DFT results

Compound, Symmetry, Method, VB1–VB2 splitting [eV]
triclinic C30H22N2O2S4, P-1, r2SCAN+rVV10, 0.70
BaZrCl6, C2/c, r2SCAN+rVV10, 0.00
RbNa2BiF6, R3, r2SCAN, 1.23
triclinic Li3CuNb4O12, P1, r2SCAN, 0.04
monoclinic K3Er2TmO6, C2/m, r2SCAN, 0.00
O3-NaCoO2, R-3m, r2SCAN+U, 0.40
monoclinic Cs2Li2P2Se6, C2/m, r2SCAN+rVV10, 0.22
rhombohedral Sr2O(CN2), R-3m, r2SCAN, 0.00